Relaxed structures from a DFT study of Cl on C's site next to interstitial O in SiC (P63mc); 4H polytype, on the C site with 4 Si at 1.89 Å

They can include metastable forms, forms that only their symmetry keeps from distorting, and reference structures, such as a clean host or a free molecule. Many lattices were held, and may come from another functional. Learned potentials proposed many of the starting structures, and made any amorphous part.

A supercell with the defect (79 C, 1 Cl, 1 O and 80 Si atoms, charge -1), relaxed in r2SCAN:
161
Lattice="-6.1558 10.6622 0 7.6948 -2.6655 -10.0772 -12.3116 -5.3311 0" pbc="T T T"
Si -3.075 -5.324 -10.073
Si -6.139 0 -10.071
Si -1.547 2.646 -10.056
Si -3.095 5.33 -10.056
Si 4.619 -2.633 -10.045
Si -9.206 -0.001 -10.042
Si 1.571 2.648 -10.046
Si -10.758 2.684 -10.044
C -6.156 -5.33 -8.192
C -3.082 -5.333 -8.185
C -7.694 -2.664 -8.19
C -4.625 -2.664 -8.197
C -1.539 -2.665 -8.196
C 1.557 -2.659 -8.214
C 4.623 -2.65 -8.17
C -9.225 -0.004 -8.165
C -6.15 -0.003 -8.181
C -3.089 0.006 -8.216
C 0.016 0.012 -8.215
C 3.083 0.002 -8.187
C -10.771 2.669 -8.167
C -7.69 2.664 -8.187
C -4.618 2.664 -8.186
C -1.544 2.657 -8.175
C 1.555 2.662 -8.171
C -6.156 5.315 -8.217
C -3.087 5.329 -8.174
C 0 5.329 -8.193
Si -4.624 -6.219 -7.55
Si -6.164 -3.558 -7.559
Si -3.105 -3.567 -7.585
Si 0.034 -3.575 -7.628
Si -4.616 -0.887 -7.564
Si 1.543 -0.886 -7.562
Si -1.538 -0.849 -7.628
Si -9.229 1.778 -7.55
Si -6.154 1.775 -7.556
Si -3.085 1.774 -7.553
Si 0.007 1.784 -7.557
Si -7.693 4.438 -7.568
Si -4.622 4.437 -7.553
Si -1.542 4.44 -7.552
Si -3.067 7.111 -7.556
Si -7.688 -0.892 -7.546
Si 4.622 -0.883 -7.542
Si 3.083 1.778 -7.546
Si 1.54 4.442 -7.549
Si -0.001 7.106 -7.55
C -1.541 -0.845 -5.762
C -6.122 7.086 -5.761
C -7.687 -6.22 -5.659
C -6.17 -3.558 -5.674
C -3.105 -3.569 -5.668
C -9.239 -3.549 -5.664
C -10.779 -0.888 -5.658
C -7.696 -0.889 -5.655
C -4.621 -0.882 -5.679
C 1.54 -0.886 -5.666
C -12.318 1.767 -5.661
C -9.233 1.776 -5.659
C -6.157 1.776 -5.664
C -3.085 1.766 -5.655
C 0 1.788 -5.674
C -10.783 4.433 -5.669
C -7.691 4.434 -5.681
C -4.628 4.443 -5.655
C -1.55 4.435 -5.658
C -3.066 7.107 -5.672
Si -1.527 -2.655 -5.452
Si 0.005 0.023 -5.051
Si -9.214 -5.321 -5.035
Si -6.151 -5.329 -5.016
Si -10.776 -2.664 -5.025
Si -7.707 -2.668 -5.031
Si -4.658 -2.645 -5.042
Si -9.239 -0.001 -5.034
Si -6.16 0.003 -5.038
Si -3.08 -0.017 -5.043
Si -13.846 2.669 -5.024
Si -10.781 2.652 -5.037
Si -7.693 2.661 -5.038
Si -4.62 2.664 -5.037
Si -1.543 2.656 -5.031
Si -9.236 5.284 -5.044
Si -6.17 5.336 -5.045
Si -3.085 5.335 -5.031
Si -0.009 5.323 -5.032
Si -4.594 7.993 -5.05
Cl -1.073 -2.394 -3.441
C -9.163 -5.293 -3.181
C -4.808 -2.607 -3.201
C -6.171 0.019 -3.151
C 0.024 0.111 -3.187
C -10.796 2.61 -3.153
C -7.686 2.643 -3.151
C -4.617 2.666 -3.152
C -9.271 5.133 -3.202
C -4.504 7.963 -3.186
C -10.777 -2.653 -3.143
C -7.746 -2.652 -3.149
C -3.077 -0.058 -3.142
C -12.334 -0.024 -3.148
C -9.241 0.002 -3.148
C -13.824 2.672 -3.141
C -1.559 2.652 -3.144
C -12.267 5.342 -3.138
C -3.09 5.326 -3.145
C -6.202 5.364 -3.143
Si -10.717 -4.461 -2.498
Si -7.654 -4.434 -2.54
Si -12.322 -1.797 -2.523
Si -9.263 -1.774 -2.522
Si -6.252 -1.749 -2.531
Si -13.856 0.897 -2.523
Si -10.798 0.858 -2.527
Si -7.699 0.887 -2.525
Si -4.617 0.882 -2.521
Si -1.533 0.871 -2.52
Si -9.262 3.453 -2.534
Si -15.369 3.606 -2.501
Si -12.298 3.563 -2.526
Si -6.161 3.556 -2.522
Si -3.076 3.556 -2.519
Si -4.624 6.235 -2.52
Si -10.67 6.271 -2.527
Si -3.32 -1.799 -2.407
Si -7.831 6.019 -2.405
O -8.987 7.248 -2.353
Si -5.488 9.27 -2.294
C -10.754 -4.421 -0.599
C -12.312 -1.78 -0.624
C -9.236 -1.774 -0.627
C -6.17 -1.771 -0.63
C -13.847 0.89 -0.624
C -10.779 0.88 -0.63
C -7.693 0.889 -0.629
C -4.611 0.899 -0.628
C -1.53 0.888 -0.618
C -9.235 3.533 -0.632
C -15.358 3.552 -0.6
C -12.304 3.556 -0.629
C -6.143 3.552 -0.63
C -3.074 3.556 -0.623
C -13.838 6.219 -0.637
C -10.767 6.219 -0.613
C -7.657 6.157 -0.553
C -4.609 6.224 -0.617
C -9.266 8.945 -0.554
C -6.129 8.896 -0.586
Si -7.699 -2.675 -0.021
Si -15.384 0.003 -0.003
Si -12.317 -0.005 -0.011
Si -9.237 -0.002 -0.019
Si -6.149 0.004 -0.016
Si -10.78 2.662 -0.019
Si -7.687 2.667 -0.017
Si -4.611 2.668 -0.001
Si -1.535 2.665 -0.003
Si -15.378 5.333 -0.001
Si -12.304 5.333 -0.008
Si -7.699 7.992 -0.016
